Simulation summary

With ωB97X-D3(BJ), we obtain for gaseous MgCp(SiMe3) (name: (cyclopentadienyl)(trimethylsilyl)magnesium) a stockholder (Hirshfeld) charge on Mg of 0.42 e, a Hirshfeld partial charge on the cyclopentadienyl (Cp) ligand of -0.22 e and a Hirshfeld charge of the Si(CH3)3 ligand of -0.20 e.
With ωB97X-D3(BJ), we obtain for gaseous MgH(NiPr2)⁻ (doublet, anion of: (diisopropylamido)hydridomagnesium) (remark: the ion is at best metastable) a stockholder (Hirshfeld) charge on Mg of -0.05 e, a Hirshfeld (stockholder) charge of the terminal H directly attached to the central Mg of -0.31 e, a Hirshfeld charge on the diisopropylamide ligand of -0.64 e, a Mg Hirshfeld spin population of 0.79, a Hirshfeld spin population of the monatomic H ligand on the central Mg of 0.06 and a Hirshfeld spin population on the diisopropylamido ligand of 0.15.